Benchmark for β1-K2UF6

### Lattice constant a
| source | value | notes |
|---|---|---|
| measured | 6.54 Å | β1-Na2ThF6 type |
| measured | 6.553 Å | β1, single crystal, X-ray diffraction |
| DFT (PBEsol) | 6.545 Å | calculated |

### Density
| source | value | notes |
|---|---|---|
| measured | 5.123 g/cm³ | β1, single crystal, calculated from X-ray cell, X-ray diffraction |
| measured | 5.1 g/cm³ | β1, hexagonal, X-ray diffraction |
| r2SCAN+U | 5.18 g/cm³ | calculated |
| r2SCAN+rVV10 | 5.3 g/cm³ | calculated |
| DFT (r2SCAN) | 5.19 g/cm³ | calculated |
| DFT (PBEsol) | 5.228 g/cm³ | calculated |

### Lattice constant c
| source | value | notes |
|---|---|---|
| measured | 3.76 Å | β1, hexagonal, X-ray diffraction |
| DFT (PBEsol) | 3.683 Å | calculated |